Computed values

- H diffusion along the coincidence interface of Mo(110) with N-terminated wurtzite AlN(000-1), matched at 6:5 surface cells, rotated by 19.5°, AlN strained by 1.4% and -0.6%: RPBE (remark: the same calculation in r2SCAN missed its lab check; an idealized interface) energy difference between substitutional H and the most stable state of H there 0.13 eV, energy of interstitial H above the most favourable H configuration there 0.00 eV
- diffusion of H along the Ru(0001)–TiN(111) coincidence boundary, TiN being N-terminated, matched at 16:13 surface cells, rotated by 13.9°, TiN strained by 0.3% and 0.3%: PBEsol (remark: the same calculation in r2SCAN missed its lab check; an idealized interface) energy difference between substitutional H and the most stable state of H there 0.52 eV, energy of interstitial H above the most favourable H configuration there 0.00 eV